DFT results

| formula | symmetry | method | result |
|---|---|---|---|
| CsCl2F | R3m | r²SCAN | cell volume per atom 27.9 Å³/atom |
| ordered Ge0.125Si0.875O2 | P3_121 | r²SCAN | shear modulus of elasticity 41 GPa; modulus of elasticity in tension 92 GPa |
| Tl2SnSiTe4 | P21/c | r²SCAN+rVV10 | shear modulus of elasticity 9 GPa; modulus of elasticity in tension 23 GPa |
| Sc2TcCu | Fm-3m | r²SCAN | shear modulus of elasticity 53 GPa; modulus of elasticity in tension 138 GPa |